Task: estimate the r²SCAN result for Co3Ga (Pm-3m) (-1% biaxial strain in the (001) plane).
Answer: N(E) within ~0.2 eV of EF 1.297 states/eV per atom, Fermi velocity averaged over the Fermi surface 2.134 10⁵ m/s, spin polarization near EF -74.21 % and largest local spin magnetic moment μ_spin 1.664 μ_B

Q: What does HSE06+D3 give for La2Sb2O4I3Br (I4mm)?
A: The calculated smallest direct gap is 2.633 eV.

Q: What does HSE06 give for rhombohedral Ba3ZnSe4 (R-3c, no. 167)?
A: The calculated energy gap is 2.69 eV.

Q: What does rMGGAC give for cubic Rb3TaSe4 (I-43m, no. 217)?
A: The calculated smallest direct gap is 2.829 eV.

Task: estimate the rev-vdW-DF2 result for monoclinic FePS4 (C2/m, no. 12).
Answer: magnetic moment per atom 0.17 μB/atom

Q: What does r²SCAN give for monoclinic Sc4AlSeS2 (P2/m, no. 10)?
A: The density is 3.730 g/cm3, the average nearest-neighbor distance ⟨dNN⟩ is 2.646 angstrom, the lattice constant a is 6.667 angstrom, the lattice constant b is 3.676 angstrom, the unit-cell parameter c is 6.695 angstrom and the interaxial angle β in the conventional cell is 108.3 °.

Q: What does BLYP give for monoclinic ScO2 (C2/m, no. 12) (+1.2% isotropic strain within the (001) plane)?
A: The me* is 1.59 m_e.

Task: estimate the GGA-PBEsol result for orthorhombic TaCr2BC (Pmc21, no. 26).
Answer: E_form -0.10 eV per atom

Task: estimate the HSE06 result for hexagonal PdCo3 (P63/mmc, no. 194) (120° spin structure).
Answer: magnetic moment per atom 0.00 μB/atom

Task: estimate the PET-OMat-S (machine-learned potential) result for rhombohedral SrCa6 (R-3, no. 148).
Answer: E_form 0.03 eV per atom

Q: What does MACE-MPA-0 (machine-learned potential) give for tetragonal Pd8Cd (I4/mmm, no. 139) (remark: without LO-TO splitting)?
A: The maximum zone-center phonon frequency (no LO-TO splitting) is 174 cm-1.

Task: estimate the MS-B86bl result for tetragonal MgIr2CoC (P4/mmm, no. 123).
Answer: cell volume per atom 12.7 Å^3/atom

Task: estimate the r2SCAN+rVV10 result for tetragonal V2Mn4GeSi (P4/mmm, no. 123) (P4/mmm-ordered, unlike-pair fraction 67%) (remark: doubtful).
Answer: magnetic moment per atom 0.25 μB/atom

Q: What does GGA-PBEsol give for cubic NbFe4Rh (F-43m, no. 216) (UUDD spin arrangement)?
A: The magnetic moment per atom is 0.00 μB/atom.

Task: estimate the rVV10 result for monoclinic C5H3Cl2HgI2As (C2/c, no. 15).
Answer: me* 0.92 m_e

Q: What does r²SCAN give for Mg2Ge2P3As (Pm) (-1% uniaxial strain along [001])?
A: The cell volume per atom is 22.8 Å^3/atom.